{"compound": "TiNb5Fe4Pd2", "space_group": "I4/mmm", "method": "r²SCAN", "remark": "doubtful: the cells may be in different spin or electronic states, so their differences needn't come from the stated change", "ΔE_mix vs. P4/mmm Ti3Fe2Pd and P4/mmm Nb3Fe2Pd [meV per atom]": 27.32}
{"compound": "TiNb2Fe2Pd", "space_group": "I4mm", "method": "r²SCAN", "remark": "doubtful: the cells may be in different spin or electronic states, so their differences needn't come from the stated change", "ΔE_mix vs. P4/mmm Ti3Fe2Pd and P4/mmm Nb3Fe2Pd [meV per atom]": 36.19}